First-principles data

Within r2SCAN+rVV10, wurtzite GaN with 8.33% Lu on the cation sublattice ((0001) layer biaxially strained by +2%, one Ga44Lu4N48 quasirandom cell, no configurational averaging) (remark: not checked against measurements) is found to have a stiffened longitudinal acoustic velocity along c of 7.11 km s⁻¹.